First-principles data

At the MACE-MPA-0 (machine-learned potential) level, BaBi2O6 [P-31m] shows an elastic constant C44 of 21.18 GPa, a Poisson's ratio (Hill average) of 0.323, a longitudinal speed of sound in a polycrystal of 3.818 km/s, a transverse speed of sound in a polycrystal of 1.952 km/s and an elastic Debye temperature of 245.9 K.
At the MVS level, a neutral Al vacancy (site 4 of 4) in InGa2Al5N8 [Pmm2] (32-atom cell) shows a theoretical widest gap near the Fermi level of 2.984 eV and a theoretical gap between filled and empty levels of 0.000 eV.
According to r²SCAN+D3(BJ)-ATM, a (10-11) slab of Cu7In6 [R-3m] (film thickness 8.9 Å) has a work function of 4.26 eV.
At the DFT-LDA level, AcBr2I [Cmcm] shows an electron effective mass of 0.64 m_e.
According to PET-OMat-S (machine-learned potential), the point defect Bi_Ge in GeSe2 [I-42d] (1-in-16 replacement) has a substitution energy of 1.05 eV.
At the rMS-RPBEl level, a (100) slab of V2WCr3 [Cmmm] (film thickness 8.3 Å) shows a density of states within about 0.2 eV of the Fermi level of 0.923 states/eV per atom.
At the SevenNet-l3i5 (machine-learned potential) level, the point defect Rh_Co in XA-type Fe2CoSi (1-in-8 replacement) shows a substitution energy of 0.15 eV.
At the sX-LDA level, scheelite-type YVO4 shows a theoretical band gap of 4.50 eV. When YVO4 (I41/amd) is measured, the band gap is 3.8 eV.